{"compound": "monoclinic Re4Ta2W", "space_group": "C2/m, no. 12", "method": "DFT (PBEsol)", "Θ_D (elastic) [K]": 369.0}
{"compound": "ScInTe2", "space_group": "R-3m", "method": "DFT (PBEsol)", "Θ_D (elastic) [K]": 218.7}
{"compound": "trigonal Al2GaSb3", "space_group": "P3m1, no. 156", "method": "r2SCAN meta-GGA", "Θ_D (elastic) [K]": 286.5}
{"compound": "cubic PuTl3", "space_group": "Pm-3m, no. 221", "method": "DFT-LDA", "Θ_D (elastic) [K]": 168.7}